Computed values

Ga5Sb2AsTe3 [Pmm2], on the lattice of Ga5Sb2AsSe3 by hybrid DFT (HSE06) -> calculated smallest direct gap 0.839 eV
barium sulphide (BaS) [P63/mmc], +4.5% shear strain between [0001] and [11-20] by DFT (r2SCAN) -> energy relative to the unstrained cell 5.001 meV/atom, shear stress 1.088 GPa
RuIn3 [P42/mnm], +0.5% uniaxial strain along [100] by PET-MAD-S 1.6 (machine-learned potential) -> energy relative to the unstrained cell 0.212 meV/atom, uniaxial stress, positive in tension 0.596 GPa
Ag2PdO2 [Immm] by DFT (LDA) (remark: without LO-TO splitting) -> highest zone-center phonon 499 cm-1
HfWAg [P4/nmm], on the lattice of HfTaAg by DFT (r2SCAN) -> mean distance to the nearest neighbour 2.875 Å, mean distance from the W site to its 14 nearest neighbours 3.084 Å
BaCa3O4 [Cmmm], at 4.5 GPa by HSE12s -> calculated band gap 4.51 eV
Ta2SnO6 [C2/c], at 5 GPa by DFT-PBEsol (remark: doubtful) -> electron effective mass 1.40 m_e
Sc2IrNi2Pt [P1] by BEEF-vdW (remark: doubtful: it includes the strain energy of another functional's geometry) -> formation energy -0.70 eV/atom